Computed values

Within GGA-PBEsol, the band of the bend of OH bonded to Si (mixed with the Si-O stretch of OH bonded to Si; motion of the slab's own bonds; 2 modes per cell) at the reacting site before the step O-H* + Mo(NMe2)4 → O-Mo(NMe2)3* + HNMe2 on SiO2(101) (α-cristobalite, 4.9 single silanols/nm²) (simulation cell of 1.6 nm²) (remark: not checked against measurements) is found to have an IR intensity per cell with the field normal to the surface of 17 km/mol. Within rev-vdW-DF2, the band of the bend of GeH bonded to three Si (2 modes per cell) at the reacting site before the step Cl* + H* → HCl(g) (at two neighbouring top atoms (Ge-Cl and Ge-H)) on otherwise H-terminated Si(111) (simulation cell of 1.2 nm²) (remark: not checked against measurements) is found to have an IR intensity per cell with the field normal to the surface of 0.0 km/mol. Within rev-vdW-DF2, the band of the bend of NH bonded to two Si (2 modes per cell) at the reacting site before the step N-H* + SiHCl3 → N-SiHCl2* + HCl on β-Si3N4(0001) with 6.0 NH2/nm² and 6.0 NH/nm² (simulation cell of 1.5 nm²) (remark: not checked against measurements) is found to have an IR intensity per cell with the field normal to the surface of 18 km/mol. The band of the Ge-O stretch of O bonded to Ge and Mo (one mode per cell) at the reacting site after the step MoO2Cl* → MoO2* + Cl* (earlier: MoO2Cl2 dissociates at its bond to Cl) on bare Ge(100), with buckled dimers (p(2×2)) (1.3 nm² cell) was studied in rev-vdW-DF2 (remark: not checked against measurements; the product may have lower forms), where its IR intensity per cell with the field normal to the surface equals 8.5 km/mol. The band of the bend of OH bonded to Al, Ga and In (the lower in wavenumber of 2 such; one mode per cell) at the reacting site after the step O-H* + O-AlMe2* → (O)2AlMe* + CH4 (earlier: AlMe3 monomer binds at O-H and loses Me as CH4) on amorphous InGaZnO4 with 6.9 OH per nm² (1.2 nm² cell) was studied in r²SCAN+rVV10 (remark: not checked against measurements; one small patch, and a learned potential made the glass; noisy force constants; the product may have lower forms), where its IR intensity per cell with the field normal to the surface equals 1.4 km/mol. The band of the antisymmetric deformation of CH3 bonded to N (12 modes per cell) at the reacting site after the step O-H* + Hf(NMe2)4 → O-Hf(NMe2)3* + HNMe2 on AlN(10-10), with one OH on each top Al and one H on each top N (0.9 nm² cell) was studied in GGA-PBEsol (remark: not checked against measurements; the product may have lower forms; rough, from few k-points), where its total in-plane IR intensity per cell (both components added) equals 76 km/mol. The band of the Rh-C stretch of CH2 bonded to C and Rh (one mode per cell) at the reacting site after the step ZnEt2 → ZnEt* + Et* on clean (111) surface of rhodium (simulation cell of 1.0 nm²) was studied in rev-vdW-DF2 (remark: not checked against measurements; the product may have lower forms), where its IR intensity per cell with the field normal to the surface equals 0.0 km/mol. Within rev-vdW-DF2, the band of the antisymmetric C-H stretch of CH3 bonded to Mo and Si (2 modes per cell) at the reacting site before the step Cl* + SiMe3* → SiMe3Cl (earlier: SiMe3Cl dissociates at its bond to Cl) on clean (110) surface of molybdenum (simulation cell of 1.1 nm²) (remark: not checked against measurements) is found to have an IR intensity per cell with the field normal to the surface of 0.0 km/mol. The band of the wag of NH2 bonded to two Hf (mixed with the twist of NH2 bonded to two Hf; 2 modes per cell) at the reacting site before the step N-H* + MoO2Cl2 → N-MoO2Cl* + HCl on aminated monoclinic HfO2(001), with 3.8 bridging NH2 and 3.8 bridging OH per nm² (1.1 nm² cell) was studied in rev-vdW-DF2 (remark: not checked against measurements), where its IR intensity per cell with the field normal to the surface equals 2.0 km/mol. Within r²SCAN+rVV10, the band of the skeletal bend at CH bonded to two C and Pt (mixed with the symmetric Pt-C stretch of CH3 bonded to Pt; the higher in wavenumber of 2 such; one mode per cell) at the reacting site after the step Pt(MeCp)Me3 → Pt(MeCp)Me2* + Me* on (2×2)-O/Ru(0001), 0.25 ML in hcp hollow sites (simulation cell of 1.0 nm²) (remark: not checked against measurements; the product may have lower forms) is found to have an IR intensity per cell with the field normal to the surface of 1.0 km/mol. The band of the antisymmetric Zr-O stretch of OH bonded to two Zr (2 modes per cell) at the reacting site after the step O-H* + HfCl4 → O-HfCl3* + HCl on hydroxylated m-ZrO2(001) (7.5 μ-OH per nm²) (simulation cell of 1.1 nm²) was studied in r²SCAN+rVV10 (remark: not checked against measurements; the product may have lower forms; less sure, as it couples to atoms that were held), where its IR intensity per cell with the field normal to the surface equals 13 km/mol. Within GGA-PBEsol, the band of the rock of SiH3 bonded to Si (mixed with the motion of the slab's own bonds; 4 modes per cell) at the reacting site after the step Si2H6(g) → SiH3* + SiH3* (at the two atoms of one dimer (bare Si and bare Si)) on Si0.75Ge0.25(001)-2×1:H (termination intact outside the reaction site) (simulation cell of 2.4 nm²) (remark: not checked against measurements; the product may have lower forms) is found to have an IR intensity per cell with the field normal to the surface of 0.8 km/mol. The band of the bend of CH bonded to two C (mixed with the skeletal bend at C bonded to two C and N; the 8th highest in wavenumber of 8 such; one mode per cell) at the reacting site after the step aniline → NHPh* + H* (aniline dissociates at a bond to H) on clean (111) surface of copper (simulation cell of 0.9 nm²) was studied in r²SCAN+rVV10 (remark: not checked against measurements; the product may have lower forms), where its IR intensity per cell with the field normal to the surface equals 37 km/mol.